First-principles data

We ran PBEsol on intermetallic GdCoGa2 (Cmmm, orthorhombic) and found that its length of lattice vector a is 4.060 Å, its lattice parameter b is 17.56 Å, its lattice parameter c is 3.944 Å, its density is 8.402 g/cm3 and its mean distance to the closest neighbouring atom is 2.541 Å. When InMn2Rh3 (P4/mmm) (-1.6% uniaxial strain along [001]) is calculated with PBEsol, the length of lattice vector a is 3.069 Å, the lattice parameter c is 9.069 Å, the density is 10.37 g/cm3, the mean distance to the closest neighbouring atom is 2.620 Å, the shortest In–neighbor distance in the first coordination shell is 2.742 Å and the maximum distance from In to its first-shell neighbors is 3.095 Å. When ErSeI (Pmmn) is calculated with rVV10 (remark: not the ground state), the length of lattice vector a is 4.223 Å, the lattice parameter b is 5.671 Å, the lattice parameter c is 8.671 Å, the density is 5.968 g/cm3, the mean distance to the closest neighbouring atom is 2.917 Å and the shortest I–neighbor distance in the first coordination shell is 3.052 Å. Experiment gives unstrained HfTe2 (hexagonal, P-3m1) a = 3.95, c = 6.66 Å. When 1T-HfTe2 (P-3m1) (-1.6% uniaxial strain along [11-20]) is calculated with r²SCAN+D3(BJ), the length of lattice vector a is 3.960 Å, the lattice parameter c is 6.780 Å, the density is 7.899 g/cm3, the mean distance to the closest neighbouring atom is 2.869 Å, the shortest Te–neighbor distance in the first coordination shell is 2.869 Å and the maximum distance from Te to its first-shell neighbors is 2.880 Å.